{"formula": "La6C2BiSb", "sg": "Fm-3m", "xc": "DFT (r2SCAN)", "transverse speed of sound in a polycrystal [km/s]": 2.401, "elastic Debye temperature [K]": 260.5}
{"formula": "Fe3CoNi", "sg": "P4mm, no. 99", "xc": "DFT-PBEsol", "transverse speed of sound in a polycrystal [km/s]": 2.733, "elastic Debye temperature [K]": 409.6}
{"formula": "NaFeS2O8", "sg": "C2/m, no. 12", "case": "neutral Fe_S center, 36 atoms per supercell", "xc": "hybrid DFT (HSE06)", "remark": "not the ground state", "calculated widest gap near the Fermi level [eV]": 2.921, "calculated gap between filled and empty levels [eV]": 2.921, "net spin moment of the cell [μB]": 17, "largest spin moment on one atom [μB]": 4.197}
{"formula": "PdPt2Zn2O8", "sg": "C2, no. 5", "xc": "MACE-MPA-0 (machine-learned potential)", "volume [Å³/atom]": 12}
{"formula": "In3GaAs4", "sg": "Pm-3m, no. 221", "xc": "MACE-MPA-0 (machine-learned potential)", "shear modulus (Hill average) [GPa]": 28.20, "Young's modulus (Hill average) [GPa]": 73.99, "Poisson's ratio (Hill average)": 0.312, "longitudinal speed of sound in a polycrystal [km/s]": 3.954, "transverse speed of sound in a polycrystal [km/s]": 2.067, "elastic Debye temperature [K]": 244.0}
{"formula": "Mg2Zn2S3Te", "sg": "Cm, no. 8", "xc": "HSE12", "calculated band gap [eV]": 2.5}
{"formula": "(11-20)-oriented BaSr2Mg2In2 surface", "sg": "R-3m, no. 166", "case": "5.2 Å thin film", "xc": "AM05", "remark": "doubtful: it includes the strain energy of another functional's geometry", "surface energy [J/m2]": 0.6}
{"formula": "Ti3Rh2In3", "sg": "P-62m", "case": "neutral Rh-on-Ti antisite, 24-atom cell, from the pure elements", "xc": "PET-OMat-S (machine-learned potential)", "formation energy [eV]": 0.9}